Calculated properties

NaB3 (space group P4/mbm), In-for-Na substitution (In_Na); r2SCAN, against HSE06's band edges; donor CTL below the CB minimum 1.23 eV; deepest defect transition level, from the nearer of the VBM and CBM 0.32 eV